Computed values

Formula & Symmetry & System & Method & Remark & Mean electron mass [m_e] \\
\hline
pyrite-type MgSe$_{2}$ & Pa$\bar{3}$ & - & DFT-PBEsol & - & 0.61 \\
hexagonal NaBr & P6$_{3}$/mmc & at 3 GPa & GLLB-SC & - & 0.42 \\
rhombohedral NaLiGeTeO$_{6}$ & R3 & +2% biaxial strain in the (0001) plane, other dimensions held & DFT-PBEsol & - & 0.47 \\
orthorhombic CO$_{2}$ & Cmce & at 2 GPa & DFT-r2SCAN & - & 0.72 \\
triclinic BeAg2SiS4 & P1 & - & DFT-r2SCAN & - & 0.36 \\
AgLi2PSe4 & I-42m & - & DFT-PBEsol & - & 0.40 \\
AgCu2VSe4 & P-42m & - & DFT-r2SCAN & doubtful & 2.00 \\
Ge$_{2}$Bi$_{2}$S$_{5}$ & - & ultrathin sheet & DFT-PBEsol & - & 0.15 \\
triclinic C$_{22}$H$_{24}$Se$_{4}$ & P$\bar{1}$ & on the lattice of C22H24S4 & r2SCAN+D3(BJ) & doubtful & 6.70 \\
cubic Cs$_{2}$NiF$_{6}$ & Fm$\bar{3}$m & - & DFT-PBEsol & - & 4.42 \\
tetragonal Pb$_{4}$CdS$_{3}$Se$_{2}$ & I4mm & - & mTASK & - & 0.22 \\
wurtz-kesterite Ag$_{2}$ZnSiS$_{4}$ & - & - & GLLB-SC & - & 0.23 \\
triclinic Ta$_{3}$NbSn$_{2}$S$_{12}$ & P1 & - & DFT-PBEsol & doubtful & 0.93 \\
RhC6N6H3 & P-31m & +1.2% biaxial strain in the (0001) plane & DFT-r2SCAN & - & 2.01 \\
monoclinic Ti$_{4}$PdPtNi$_{2}$Si$_{4}$ & Pm & on the lattice of Hf4PdPtNi2Si4 & AM05 & - & 1.35 \\
tetragonal CClSb & I4mm & - & rVV10 & - & 0.86 \\
trigonal CsK$_{5}$P$_{2}$ & P3m1 & - & PBEsol+D3(BJ) & doubtful: the gap is so narrow that the bands may be inverted & 0.17 \\
tetragonal Ba$_{2}$GaNbO$_{6}$ & P4/mmm & -2.4% uniaxial strain along [100], other dimensions held & DFT-r2SCAN & doubtful & 0.44 \\
triclinic C$_{17}$H$_{22}$B$_{10}$ & P$\bar{1}$ & at 0.5 GPa & PBEsol+D3(BJ) & - & 4.94 \\
rhombohedral Cu$_{3}$VSe$_{2}$Te$_{2}$ & R3m & - & DFT (LDA) & doubtful & 1.56 \\
monoclinic C$_{10}$H$_{2}$I$_{2}$O$_{2}$S$_{2}$ & P2$_{1}$/c & - & HSE06+D3(BJ) & - & 2.44 \\
monoclinic SbNO & Cc & - & DFT-PBEsol & - & 0.47 \\
monoclinic BeHgZnCdS$_{4}$ & Cm & - & BEEF-vdW & - & 0.16 \\
trigonal Cs$_{3}$ClBr$_{2}$ & P$\bar{3}$m1 & - & r2SCAN-L & - & 0.41 \\